otherwise hydrogen-saturated 2×1 silicon (001) surface, band of the Ge-Si stretch of SiH3 bonded to Ge (one mode per cell) at the reacting site after the step SiH3CH3(g) → SiH3* + CH3* (at neighbouring atoms of two dimers in one row (bare Ge and bare Ge)), 2.4 nm² cell
functional: r2SCAN+rVV10
remark: not checked against measurements; this method's intensities are noisy on Si and Ge, and weak ones by twofold or more; the product may have lower forms
IR intensity per cell with the field normal to the surface: 0.0 km/mol

α-cristobalite SiO2(101) surface with 4.9 OCH3/nm², band of the O-C stretch of CH3 bonded to O (mixed with the Si-O stretch of O bonded to C and Si; skeletal bend at Si bonded to four O; 8 modes per cell), 1.6 nm² cell
functional: GGA-PBEsol
remark: not checked against measurements
IR intensity per cell with the field normal to the surface: 170 km/mol